DFT results

tetragonal Co-Pt-Ni-Al compound CoPtNiAl3 [P4/mmm, tetragonal], Pd(Ni) defect, sublattice concentration 1/8 / r2SCAN / substitution energy E_sub -0.25 eV
L12 TiPt3 [Pm-3m, cubic], Sc(Ti) defect, sublattice concentration 1/8 / PET-OMat-S (machine-learned potential) / substitution energy E_sub -1.02 eV
CaAg5F8 [I-4], O substituting for F (2-fold site), 1 in 16 / SevenNet-0 (machine-learned potential) / substitution energy E_sub 1.90 eV
trigonal In-Sn compound In7Sn2 [P-31m, trigonal], Sb(Sn) defect, sublattice concentration 1/6 / r²SCAN+SOC (remark: doubtful: it includes the strain energy of another functional's geometry) / substitution energy E_sub 0.12 eV
rhombohedral Sb4Te3 [R-3m, rhombohedral], Mg(Sb) defect (6-fold site), sublattice concentration 1/16 / WC / substitution energy E_sub -1.48 eV
trirutile NiTa2O6, Sc(Ni) defect, sublattice concentration 1/4 / HSE06 (remark: doubtful: it includes the strain energy of another functional's geometry) / substitution energy E_sub -3.89 eV
tetragonal Hf-Ti-Ni compound Hf2TiNi [P4/mmm, tetragonal], Zr(Hf) defect, sublattice concentration 1/16 / PET-OMAD-S (machine-learned potential) (remark: doubtful: the cells may differ in a second way, such as a distortion that only some of them made, so their differences needn't come from the stated change) / substitution energy E_sub -0.29 eV
hexagonal LuCuSi (lutetium copper silicide) [P63/mmc, hexagonal], Ca(Lu) defect, sublattice concentration 1/8 / HSE06 / substitution energy E_sub 0.82 eV
orthorhombic HfTe5 (hafnium telluride) [Cmcm, orthorhombic], Ta(Hf) defect, sublattice concentration 1/6 / r2SCAN (remark: doubtful: it includes the strain energy of another functional's geometry) / substitution energy E_sub 2.01 eV
TiS3 [P21/m], Pd substituting for Ti, 1 in 8 / HSE06 (remark: doubtful: it includes the strain energy of another functional's geometry) / substitution energy E_sub 4.84 eV
In5GaAs3Sb3 [Pmm2], Sn substituting for In (site 5 of 5), 1 in 10 / BEEF-vdW / substitution energy E_sub 0.53 eV
tetragonal Ca-Mg-Pt-Al compound Ca2MgPt4Al3 [P-4m2, tetragonal], In(Mg) defect, sublattice concentration 1/4 / PBEsol / substitution energy E_sub 0.40 eV